formula  symmetry  case  theory  remark  static εr
ordered Al1.5In0.5S3  #8  -  PBEsol  -  7.3
MgLa2HfO6  #148  keeping the MgLa2GeO6 lattice  PBEsol  doubtful: two programs disagree under PBEsol  32.7